DFT results

[PBEsol+DMFT] paramontroseite vanadium(IV) oxide, (100)-oriented surface, 4.6 Å film: calculated band gap = 0.00 eV [measured: bulk VO2 (monoclinic M1, P21/c): optical gap 0.6 eV (insulating phase)]
[HISS] elpasolite Rb2NaCrF6, (110)-oriented surface, 11.9 Å film: calculated band gap = 6.43 eV
[HSE12s] TiNb5Ge2 (space group Amm2): calculated band gap = 0.00 eV
[hybrid DFT (HSE06)] F8 Hf1 Sn2 (space group C2/m): calculated band gap = 5.06 eV